DFT results

Crystal; Space group; Method; Lattice constant a [Å]; Lattice constant c [Å]; Density [g/cm³]; Mean distance to the nearest neighbour [Å]; Shortest distance from Sr to its first shell of neighbours [Å]; Longest distance from Sr to its first shell of neighbours [Å]
GeLi2Se4Sr; I-42m; HSE; 6.894; 8.140; 4.207; 2.521; 3.245; 3.330